When W2MoCrN4 (space group P-3m1) is calculated with PBEsol (remark: doubtful), the elastic stiffness constant C44 is 247.6 GPa, the Voigt-Reuss-Hill Poisson ratio ν_VRH is 0.239, the longitudinal acoustic velocity (polycrystalline average) is 7.538 km/s, the isotropic aggregate VS is 4.412 km/s and the θD from elastic constants is 688.1 K.
We ran PET-OMAD-S (machine-learned potential) on ordered Hg0.8Zn0.2Te (space group I-4m2) and found that its elastic stiffness constant C44 is 20.08 GPa.